First-principles data

1. a-SiO2 terminated by OH at an areal density of 4.1 nm⁻², band of the Si-O stretch of OH bonded to Si (mixed with the bend of OH bonded to Si; the higher in wavenumber of 2 such; one mode per cell) at the reacting site before the step O-H* + O-SiH3* → (O)2SiH2* + H2 (earlier: SiH3(NiPr2) binds at O-H and loses NiPr2 as HNiPr2), supercell cross-section 1.5 nm²: PBEsol (remark: such values missed their lab check in r2SCAN+rVV10; one small patch, and a learned potential made the glass) harmonic wavenumber 980 cm⁻¹
2. hydroxylated α-Al2O3(0001) (15.3 bridging OH/nm²), band of the rock of CH3 bonded to Si (mixed with the antisymmetric Si-C stretch of CH3 bonded to Si; the 3rd highest in wavenumber of 3 such; 2 modes per cell) at the reacting site after the step O-H* + SiMe3(NMe2) → O-SiMe3* + HNMe2, supercell cross-section 1.4 nm²: rev-vdW-DF2 (remark: such values missed their lab check in r2SCAN+rVV10; the product may have lower forms) intensity-weighted harmonic frequency ΣI_iω_i/ΣI_i 648 cm⁻¹
3. pristine Si(001)(2×1), band of the torsion of SiH2 bonded to Si (mixed with the rock of SiH2 bonded to Ge and Si; Ge-Si stretch of SiH2 bonded to Ge and Si; the higher in wavenumber of 2 such; one mode per cell) at the reacting site after the step Si2H6(g) → Si2H5* + H* (at the two atoms of one dimer (bare Si and bare Ge)), supercell cross-section 2.4 nm²: rev-vdW-DF2 (remark: the product may have lower forms) harmonic wavenumber 339 cm⁻¹
4. (0001)-oriented β-Si3N4 with 6.0 NH2 and 6.0 NH surface species per nm², band of the Hf-N stretch of NH2 bonded to Hf (mixed with the rock of NH2 bonded to Hf and Si; motion of the slab's own bonds; one mode per cell) at the reacting site after the step N-HfCl3* + NH3 → N-HfCl2(NH2)* + HCl (earlier: HfCl4 binds at N-H and loses Cl as HCl), supercell cross-section 1.5 nm²: PBEsol (remark: such values missed their lab check in r2SCAN+rVV10; the product may have lower forms; less sure, as it couples to atoms that were held) harmonic wavenumber 492 cm⁻¹
5. monoclinic HfO2 (P21/c), interstitial N next to interstitial N, charge +2, at a 3-fold site of O, C1 symmetry, local vibrational mode: the highest of 4, shared by the defect's N and N: r2SCAN (remark: its lab check passed, but had no case like this) harmonic wavenumber 1681 cm⁻¹, vibrational frequency in the harmonic approximation with both defect N atoms labeled as ¹⁵N rather than ¹⁴N 1625 cm⁻¹